Simulation summary

Calculations on hexagonal Ba2P2O7 with DFT-r2SCAN yield a mass density of 4.13 g/cm^3 and an atomisation energy per atom of 5.77 eV per atom. Measurements on Ba2P2O7 (orthorhombic, Pnma) find a density of 3.9 g/cm³ (293 K).

With DFT-r2SCAN, we obtain for SnThH (Cmcm) an average volume per atom of 20.0 Å^3/atom.